DFT results

Task: estimate the PBEsol+D3 result for ZnH12TeO9 (space group R3).
Answer: electron band mass 1.86 m0

Task: estimate the HSE06 result for PbS (space group Cmcm).
Answer: electron band mass 0.24 m0
When PbS (Fm-3m) is measured, the electron mass is 0.1 m_e.

Q: What does GGA-PBEsol give for YCoZn4 (space group F-43m) (at 7.5 GPa)?
A: The electron band mass is 0.82 m0.

Task: estimate the rVV10 result for Si2H4O2SSe (space group Pc).
Answer: electron band mass 0.90 m0

Q: What does mTASK give for C14H4S12 (space group P-1) (-2% biaxial strain in the (001) plane)?
A: The electron band mass is 2.54 m0.

Task: estimate the r²SCAN result for RbCdCl2Br (space group P4/mmm).
Answer: electron band mass 0.24 m0

Task: estimate the HSE06 result for InTlF6 (space group R-3) (on the lattice of InRhF6).
Answer: electron band mass 0.51 m0

Q: What does PBEsol+D3 give for C4H7I2NS2 (space group Cc) (at 5 GPa) (remark: doubtful)?
A: The electron band mass is 1.90 m0.

Task: estimate the r2SCAN+D3(BJ)-ATM result for C16H14IN3S2 (space group P1) (at 3 GPa).
Answer: electron band mass 2.91 m0

Q: What does r2SCAN+D3(BJ) give for V2Se3SH2 (space group Cm) (remark: doubtful)?
A: The electron band mass is 0.89 m0.

Q: What does HSE06 give for Cd2Mg6S5Te3 (space group P3m1) (+0.5% biaxial strain in the (0001) plane)?
A: The electron band mass is 0.28 m0.

Q: What does rev-vdW-DF2 give for CoI3 (space group C2/m) (+0.8% uniaxial strain along [010]) (remark: doubtful)?
A: The electron band mass is 1.10 m0.

Task: estimate the LDA result for cubic KTaO3.
Answer: electron band mass 0.38 m0
Measurements on it find an electron mass of 0.8 m_e (perovskite, density-of-states, Seebeck coefficient).

Q: What does r²SCAN give for Pb3ZnSe2Te2 (space group R-3m) (remark: doubtful: the gap is so narrow that the bands may be inverted)?
A: The electron band mass is 0.16 m0.

Task: estimate the LDA result for Cd4AtI7 (space group Cm) (remark: doubtful).
Answer: electron band mass 0.36 m0

Task: estimate the vdW-DF2 result for CsZnP (space group P-6m2) (-0.8% uniaxial strain along [1-100]).
Answer: electron band mass 0.08 m0

Q: What does GGA-PBEsol give for La5AgS8 (space group I-4) (+0.8% biaxial strain in the (100) plane)?
A: The electron band mass is 0.71 m0.

Q: What does GGA-PBEsol give for VPO5 (space group P4_2/mbc) (-1% uniaxial strain along [001])?
A: The electron band mass is 2.42 m0.

Task: estimate the r²SCAN result for CaMgO4 (space group P-1) (P-1 order with 58% unlike pairs) (remark: doubtful).
Answer: electron band mass 2.22 m0

Task: estimate the r²SCAN result for Sc6InBAl4N12 (space group Cm) (remark: doubtful).
Answer: electron band mass 1.44 m0

Q: What does HSE06 give for LiBiSi2O6 (space group R3)?
A: The electron band mass is 0.31 m0.

Task: estimate the r2SCAN+D3(BJ) result for CdSbO2F (space group P2_1/m) (+1% uniaxial strain along [010]).
Answer: electron band mass 1.29 m0

Q: What does mBJ give for SnGeSeTe (space group R3m)?
A: The electron band mass is 0.27 m0.

Q: What does r²SCAN give for BaLiBi (space group P6_3/mmc) (+3.6% shear strain between [0001] and [1-100]) (remark: doubtful)?
A: The electron band mass is 0.37 m0.

Task: estimate the HSE06 result for BaZrHf2O7 (space group C2) (remark: doubtful).
Answer: electron band mass 0.87 m0

Task: estimate the r²SCAN result for ScGaO3 (space group P6_3/mmc) (on the lattice of ScInO3).
Answer: electron band mass 0.27 m0

Q: What does GGA-PBEsol give for AlGaS3 (space group Pmm2)?
A: The electron band mass is 0.28 m0.

Task: estimate the LAK result for K2TeCl4I2 (space group I4/mmm).
Answer: electron band mass 0.44 m0

Task: estimate the optB88-vdW result for InAlO3 (space group R3c) (-0.5% biaxial strain in the (0001) plane).
Answer: electron band mass 0.31 m0

Task: estimate the HSE06 result for BaAl2TiO6 (space group R-3).
Answer: electron band mass 2.26 m0

Q: What does HSE06 give for Cs3Rb2CuBiSb (space group R3m) (at 6 GPa)?
A: The electron band mass is 0.44 m0.

Task: estimate the r²SCAN result for CdHgZn3Se5 (space group Imm2) (+2% biaxial strain in the (001) plane).
Answer: electron band mass 0.09 m0